{"formula": "Mg₃BiAs₂P", "sg": "C2/m, No. 12", "xc": "r2SCAN+rVV10", "cell volume per atom [A^3/atom]": 24.0}